First-principles data

Crystal & Symmetry & Theory & Result \\
\hline
AlRhPt$_2$ & P4/mmm, tetragonal & MACE-MPA-0 (machine-learned potential) & second-order elastic constant C$_{44}$ 127.6 GPa; Poisson's ratio from the Hill-averaged bulk and shear moduli 0.317; aggregate compressional wave velocity V$_P$ 4.891 km s⁻¹; transverse elastic wave velocity in the polycrystal 2.531 km s⁻¹; elastic-constant Debye temperature T$_D$ 343.9 K \\
fluorite-type Sn$_2$Pt & - & DFT-PBEsol & second-order elastic constant C$_{44}$ 23.85 GPa; Poisson's ratio from the Hill-averaged bulk and shear moduli 0.383; aggregate compressional wave velocity V$_P$ 3.662 km s⁻¹; transverse elastic wave velocity in the polycrystal 1.595 km s⁻¹; elastic-constant Debye temperature T$_D$ 190.3 K \\
Pt3Cd2 & P-3m1 & PET-MAD-S 1.6 (machine-learned potential) & second-order elastic constant C$_{44}$ 48.50 GPa; Poisson's ratio from the Hill-averaged bulk and shear moduli 0.365; aggregate compressional wave velocity V$_P$ 3.689 km s⁻¹; transverse elastic wave velocity in the polycrystal 1.701 km s⁻¹; elastic-constant Debye temperature T$_D$ 222.7 K \\
CuRu & I4$_1$/amd, tetragonal & PET-OMat-S (machine-learned potential) & second-order elastic constant C$_{44}$ 54.82 GPa; Poisson's ratio from the Hill-averaged bulk and shear moduli 0.367; aggregate compressional wave velocity V$_P$ 5.171 km s⁻¹; transverse elastic wave velocity in the polycrystal 2.373 km s⁻¹; elastic-constant Debye temperature T$_D$ 339.3 K \\
Al$_4$NP$_2$Sb & P3m1, trigonal & PET-OMat-S (machine-learned potential) & second-order elastic constant C$_{44}$ 30.79 GPa; Poisson's ratio from the Hill-averaged bulk and shear moduli 0.358; empirically predicted hardness H$_V$ 3.688 GPa; aggregate compressional wave velocity V$_P$ 5.894 km s⁻¹; transverse elastic wave velocity in the polycrystal 2.769 km s⁻¹; elastic-constant Debye temperature T$_D$ 342.4 K \\
Al$_3$PtY$_2$ & R$\bar{3}$m, rhombohedral & MACE-MPA-0 (machine-learned potential) & second-order elastic constant C$_{44}$ 60.45 GPa; Poisson's ratio from the Hill-averaged bulk and shear moduli 0.241; aggregate compressional wave velocity V$_P$ 5.149 km s⁻¹; transverse elastic wave velocity in the polycrystal 3.006 km s⁻¹; elastic-constant Debye temperature T$_D$ 368.7 K \\
SnCdAsSb & R3m, rhombohedral & PET-OMat-S (machine-learned potential) & second-order elastic constant C$_{44}$ 9.13 GPa; Poisson's ratio from the Hill-averaged bulk and shear moduli 0.325; aggregate compressional wave velocity V$_P$ 3.236 km s⁻¹; transverse elastic wave velocity in the polycrystal 1.647 km s⁻¹; elastic-constant Debye temperature T$_D$ 171.3 K \\
B$_2$PN & R3m, rhombohedral & DFT (LDA) & second-order elastic constant C$_{44}$ 183.9 GPa; Poisson's ratio from the Hill-averaged bulk and shear moduli 0.176; empirically predicted hardness H$_V$ 29.14 GPa; aggregate compressional wave velocity V$_P$ 12.30 km s⁻¹; transverse elastic wave velocity in the polycrystal 7.714 km s⁻¹; elastic-constant Debye temperature T$_D$ 1238 K \\